Q: What does HSE06 on r²SCAN geometries give for an O atom (bonded to 4 In; to 3 In without the defect; 3.90 Å from the defect) at an O vacancy with one H 2.2 Å away (charge -1; as H on metal; the missing O was bonded to 2 In and 2 Ga; the metals nearest to the vacant site are In at 1.5 Å, Zn at 1.7 Å, In at 2.3 Å, Ga at 2.8 Å and Ga at 3.7 Å) in amorphous indium gallium zinc oxide with an atomic ratio of In:Ga:Zn = 4:2:3 (remark: such values missed their lab check; a learned potential made the glass; metals trap two of the electrons, and in HSE06 such forms are almost never as stable as charge +1; the sign means little, as η is near 1)?
A: The C_Q (e²qQ/h) of ¹⁷O is 2.74 MHz.

Task: estimate the r²SCAN result for a La_Zr center in monoclinic ZrO2 (P2_1/c, No. 14).
Answer: distance between La and its nearest neighbor O in the +1 charge state 2.25 Å and lanthanum displacement from the lattice site in the +1 charge state 0.17 Å